PBEsol+D3(BJ) predicts that orthorhombic Li1 Na1 O1 [No. 65] (remark: doubtful: it includes the strain energy of another functional's geometry) has a mixing energy relative to Li₂O and Na₂O in the P42/mnm structure of 34.54 meV per atom.

MACE-MPA-0 (machine-learned potential) gives HgMg3S2Te2 [P3m1] an elastic stiffness c44 of 12.94 GPa, a Poisson's ratio (Hill) of 0.339, a longitudinal acoustic velocity (polycrystalline average) of 3.770 km/s, a transverse sound velocity vt of the polycrystalline aggregate of 1.862 km/s and a Debye temperature ΘD from the average sound velocity of 201.7 K.

r2SCAN gives Ta2CoRu5 [I4/mmm] (at 1.5 GPa) a density of states within about 0.2 eV of the Fermi energy of 1.039 states/eV per atom.

PBEsol predicts that monoclinic Mg3 S1 Te2 [No. 9] (-1.5% biaxial strain in the (001) plane) has a lowest optical-branch frequency at the BZ center (negative for an imaginary mode) of 38.94 cm^-1, a relative permittivity εr (electronic contribution, averaged over directions) of 5.319 and a n∞ (orientational average) of 2.306.